{"compound": "OH-terminated amorphous HfO2 (6.7 OH nm⁻²)", "system": "reaction [C5H13O2Si]* + MoCl5 → Cl* + [C5H13O2Si]MoCl4* at a full inhibitor layer of trimethoxy(propyl)silane (bound by Si(nPr)(OMe)3 + H* → SiC5H13O2* + CH4O; 2.5 per nm²), 1.19 nm² cell, gas at 10 Pa", "method": "transition-state theory on rev-vdW-DF2//r²SCAN+rVV10", "remark": "not checked against measurements; an unconfirmed saddle; its electronic state is in doubt; one patch of a glass that a learned potential made; the product can fall back, so it assumes a further step that takes 1 s; with estimated vibrations", "log10 of the net rate per site in s⁻¹ at 250 °C, for this reaction in the absence of competing ones": -21.2, "log10 of the net rate per site in s⁻¹ at 400 °C, for this reaction in the absence of competing ones": -19.5, "log10 of the net rate per site in s⁻¹ at 550 °C, for this reaction in the absence of competing ones": -18.4}
{"compound": "pristine Cu(100)", "system": "reaction HfCp(NMe2)3 → C11H22HfN3* + H* (by C-H scission; HfCp(NMe2)3 = (cyclopentadienyl)tris(dimethylamido)hafnium), 1.01 nm² cell, gas at 10 Pa", "method": "transition-state theory on r²SCAN+rVV10", "remark": "this method missed its lab check on sticking probabilities; assumes that the H is carried off; crowded by its periodic images; the adsorbed molecule has a nearly broken bond", "log10 of the net rate per site in s⁻¹ at 150 °C, for this reaction in the absence of competing ones": -2.8, "log10 of the net rate per site in s⁻¹ at 250 °C, for this reaction in the absence of competing ones": -0.3, "log10 of the net rate per site in s⁻¹ at 350 °C, for this reaction in the absence of competing ones": 1.1, "log10 of the net rate per site in s⁻¹ at 450 °C, for this reaction in the absence of competing ones": 0.5}
{"compound": "pristine W(110)", "system": "reaction HfCpCl3 → Hf(C5H5)Cl2* + Cl* (HfCpCl3 = trichloro(cyclopentadienyl)hafnium) at a full inhibitor layer of butanethiol (bound by BuSH → C4H9S* + ½ H2; 6.1 per nm²), less one molecule per cell,, 1.48 nm² cell, gas at 10 Pa", "method": "transition-state theory on r²SCAN+rVV10", "remark": "not checked against measurements; from a constrained structure, not a true saddle; the inhibitors move aside, over an unknown barrier; the product can fall back, so it assumes a further step that takes 1 s; the reference layer relaxed to a lower form; the top may be a constrained point on the way into the layer; with estimated vibrations", "log10 of the net rate per site in s⁻¹ at 150 °C, for this reaction in the absence of competing ones": -28.0, "log10 of the net rate per site in s⁻¹ at 250 °C, for this reaction in the absence of competing ones": -25.5, "log10 of the net rate per site in s⁻¹ at 350 °C, for this reaction in the absence of competing ones": -23.7}
{"compound": "OH-terminated amorphous SiO2 (4.1 OH nm⁻²)", "system": "reaction [C4H10O3P]* + Mo(PhEt)2 → [C4H10O3P]Mo(PhEt)* + PhEt (Mo(PhEt)2 = bis(ethylbenzene)molybdenum) at a full inhibitor layer of butylphosphonic acid (bound by BuPO3H2 + OH* → PC4H10O3* + H2O; 3.4 per nm²), less one molecule per cell,, 1.45 nm² cell, gas at 10 Pa", "method": "transition-state theory on HSE06-D3(BJ)//r²SCAN+rVV10", "remark": "not checked against measurements; no saddle was found; one patch of a glass that a learned potential made; the products lie above the transition state; the slab has a lower form; with estimated vibrations", "log10 of the net rate per site in s⁻¹ at 150 °C, for this reaction in the absence of competing ones": -25.7, "log10 of the net rate per site in s⁻¹ at 350 °C, for this reaction in the absence of competing ones": -16.1}